Q: What does DFT (r2SCAN) give for ScFe₄Si₂ (Pnnm)?
A: The G is 81 GPa and the Young modulus is 204 GPa.

Q: What does DFT (r2SCAN) give for KNaLaTaO₅ (P4/nmm)?
A: The G is 39 GPa and the Young modulus is 100 GPa.